First-principles data

amorphous InGaZnO<sub>4</sub> with a low mass density of 5.24 g cm⁻³, O atom (bonded to 1 In, 1 Ga and 1 Zn; 3.79 Å from the defect) at interstitial H (charge -1; as H on metal; nearest metals In at 1.8 Å, In at 2.9 Å, Zn at 3.3 Å, In at 3.4 Å and Zn at 3.5 Å) / HSE06 on r2SCAN geometries (remark: such values missed their lab check; a learned potential made the glass; usually not the lowest form at this charge) / ¹⁷O quadrupole coupling constant (C_Q) 6.13 MHz